1. orthorhombic InVI3 in Cmcm, orthorhombic: r²SCAN+U, without spin-orbit coupling, at 300 K electron effective mass for density of states calculations 7.05 m0, valence-band DOS effective mass 4.14 m0
2. orthorhombic Lu2ZrO5 in Cmcm, orthorhombic: DFT-r2SCAN ρ 7.24 g/cm^3, energy above the lowest-energy combination of other phases 37 meV/atom, cohesive energy of the solid 7.36 eV per atom
3. monoclinic LiScHfZrS6 in C2, monoclinic: DD-r²SCANH with spin-orbit coupling energy by which the lowest direct gap exceeds the band gap with the DD-r2SCANH functional 0.53 eV
4. orthorhombic Fe3AlGeSi2 in Pmma, orthorhombic: DFT-r2SCAN elastic shear modulus 122 GPa, E 305 GPa
5. tetragonal CaLuTl2 in P4/mmm, tetragonal, (100) face: RPBE (remark: on the LuTl side of (100), next to Ca, Lu and Tl) dissociation barrier of adsorbed N2 (RPBE) 0.23 eV, RPBE energy of N2 fragments coadsorbed on neighboring sites -1.51 eV
6. HfW2O2Se4 in P-3m1: the study of doping limits (r²SCAN+rVV10, against HSE06's band edges) n-type doping limit (E_CBM − E_F) -0.26 eV
7. tetragonal TiVCo2SnBi in I-4, tetragonal, without spin polarization: DFT-r2SCAN ρ 8.90 g/cm^3, cohesive energy of the solid 4.22 eV per atom
8. tetragonal KSr2Hf2TiON5 in P4/nmm, tetragonal: DFT-HSE06 calculated band gap 2.10 eV
9. monoclinic Ag2CdSnSe2S2 in P21, monoclinic: r²SCAN+rVV10 average volume per atom 25.8 Å3/atom
10. spinel CdCr2Se4 in Fd-3m, cubic: DFT-r2SCAN elastic shear modulus 28 GPa, E 75 GPa
11. orthorhombic CeHfO2N in Pna21, orthorhombic: DFT-r2SCAN ρ 8.85 g/cm^3, energy above the lowest-energy combination of other phases 33 meV/atom, cohesive energy of the solid 7.23 eV per atom
12. orthorhombic NaNi34Zn23GaGe5 in Amm2, orthorhombic: DFT-r2SCAN bulk modulus B_0 163 GPa
13. orthorhombic TlZnScSe3 in Cmcm, orthorhombic: DFT-HSE06 lowest E_f (antisite pair) 1.42 eV
14. orthorhombic BaTb2S4 in Pnma, orthorhombic: DFT-r2SCAN elastic shear modulus 34 GPa, E 87 GPa
15. hexagonal AlTaN2 in P63/mmc, hexagonal: DFT-HSE06 calculated minimum direct band gap 2.21 eV, calculated fundamental gap including spin–orbit effects 1.63 eV, ρ 10.49 g/cm^3, energy above the lowest-energy combination of other phases 95 meV/atom
16. monoclinic AgAu3Sc4O8 in P2/m, monoclinic: G0W0 with spin-orbit coupling calculated band gap 3.31 eV